Compound; Space group; System; Theory; Mean atomic volume [Å3/atom]
indium gallium aluminum phosphide (In3Ga2AlP6); Cm; +1% strain applied along the [100] axis; PET-MAD-S 1.6+D3(BJ) (machine-learned potential); 22.8
Sc2S2Se; I-4m2; under 3 GPa pressure; WC; 22.8
Ag3PO3; R3c; -; PBE+D3; 13.8
ordered BaZr0.5Ti0.5O3; P4/mmm; -; DFT (PBEsol); 13.6
barium zirconium tin oxide (Ba2ZrSnO6); P4/mmm; -; PET-OMAD-S (machine-learned potential); 14.3
ordered In0.75Al0.25As; R3m; -; DFT (PBEsol); 26.8
rubidium potassium chromium fluoride (RbK2CrF6); Fm-3m; -; PBE+U; 19.1
indium gallium aluminum arsenide (In3Ga2AlAs6); P3m1; -; DFT (PBEsol); 25.5